Crystal, System, Method, Remark, Result
amorphous InGa3Zn2O8 with an amorphous HfO2 overlayer, Hf atom (bonded to 6 O at 2.02 to 2.29 Å; 2.2 Å from the defect's centre; 5.0 Å into the amorphous HfO2 from the interface) at an O vacancy (charge +2; 5.8 Å into the amorphous HfO2 from the interface) in a stack, HSE06 ΔSCF, atoms' shifts narrowly missed their lab check; one small model of the interface; the frozen core made Hf's shifts 21% too large in test molecules, Hf 4f chemical shift from the average binding energy in the bulk-like region of the amorphous HfO2 in the absence of the defect 0.21 eV
anation of [Fe(H2O)6]³⁺ by C5H8NO2⁻ in aqueous medium to yield [Fe(C5H9NO2)(OH)(H2O)4]²⁺ and H2O, "ligand, in any protonation state: L-prolinate", ωB97M-V/SMD//B3LYP-D4 with 12 explicit outer waters, this method missed its lab check; the method's mean absolute error on like measurements is 1.8 log units, log₁₀ K_bind (25 °C) 8.9; standard Gibbs energy of reaction (ΔrG°) at 25 °C -50.9 kJ/mol
NH on Hf/N-terminated HfN(100), -, rev-vdW-DF2, the program warned about an electronic state, "net QTAIM charge on the adsorbate -1.04 e; ΔWF on adsorption, 1.03 nm² per adsorbate 0.46 eV; highest adsorbate normal-mode frequency (harmonic approximation) 3505 cm-1"
"Rh adatom (single) on Rh(111), top layer Rh_3Si in composition", -, transition-state theory on r2SCAN+rVV10 with PBEsol's prefactor, "not checked against measurements; the program warned about an electronic state; the slab's magnetism may be an artefact; the added element's arrangement is assumed; the prefactor is assumed, and may be tenfold off", exchange rate per path with a surface atom at 25 °C 0.0019 s⁻¹; exchange rate per path with a surface atom at 100 °C 2.1 s⁻¹; exchange rate per path with a surface atom at 250 °C 6400 s⁻¹; exchange rate per path with a surface atom at 400 °C 550000 s⁻¹